Al$_2$CS [P$\bar{4}$m2] by LC-ωPBE → calculated direct band gap 7.131 eV
YAcNa$_2$S$_4$ [P2/m], at 4.5 GPa by HSE06 → calculated direct band gap 3.217 eV
CdCu$_2$Sr$_2$O$_2$Se$_2$ [I4/mmm] by HSE06 → calculated direct band gap 1.841 eV, direction-averaged hole mass m$_h$ (harmonic mean) 0.572 m₀, polycrystalline shear modulus in the Voigt-Reuss-Hill approximation 33.58 GPa, Young's modulus (Voigt–Reuss–Hill average) 87.07 GPa, C11 157.9 GPa, C12 64.82 GPa
Ga$_3$AsSb$_2$ [Imm2] by CAM-B3LYP → calculated direct band gap 2.860 eV
SeOF$_2$ (selenium oxydifluoride) [P1], at 1 GPa by rVV10 → calculated direct band gap 3.771 eV
PbCdSn2Se4 [C2/m] by LDA → calculated direct band gap 0.480 eV
Ga7P6Sb [R3m] by HSE06 → calculated direct band gap 0.598 eV, direction-averaged hole mass m$_h$ (harmonic mean) 0.222 m₀
TeO3 [R-3c], -3% biaxial strain in the (0001) plane by PBEsol+D3(BJ) → calculated direct band gap 1.369 eV
MgAgInTe3 [Cm], on the lattice of MgAgGaTe3 by HSE03 → calculated direct band gap 1.208 eV
Sn$_3$As$_4$ [P$\bar{4}$3m] by HSE06 → calculated direct band gap 1.127 eV
Al$_2$TeSe$_4$ [I4/m], at 0.5 GPa by PBEsol → calculated direct band gap 1.756 eV
CsHO [Cmc2$_1$], cell parameters taken from RbHO by HSE06 → calculated direct band gap 5.411 eV